First-principles data

In the lab, Nb2O5 (phase not stated) shows an ionisation energy of 7.79 eV. With DFT-HSE06, we obtain for the R-Nb₂O₅ (010) surface (space group C2/m, monoclinic) (5.7 Å film) an ionization potential (IP) of 7.41 eV. Calculations on Au substituting for Pt in L12 Pt3Sn (space group Pm-3m) (3.7% Au) with DFT-PBEsol yield an electronic density of states near the Fermi level (within about 0.4 eV) of 0.306 states/eV per atom. Calculations on the ZrTa₃Ga₂ (110) surface (space group Fmm2, orthorhombic) (8.9 Å film) with BEEF-vdW yield an E_vac − EF of 4.18 eV. With r2SCAN+rVV10, we obtain for a neutral vacancy on the cobalt sublattice (VCo) in Ta₄IrCo (space group P4/mcc, tetragonal) (24-atom cell, from the pure elements) a formation enthalpy of 2.90 eV.